DFT results

r²SCAN+rVV10 gives monoclinic CuBiBaSe3 (space group P21/m) a field gradient Vzz (Ba) of -3.66 ×10²¹ V/m², a field gradient's asymmetry (Ba) of 0.37, a quadrupole coupling size (Ba) of 20.9 MHz, a highest NQR line (Ba) of 10.7 MHz, a field gradient Vzz (Bi) of -11.4 ×10²¹ V/m² and a field gradient's asymmetry (Bi) of 0.14.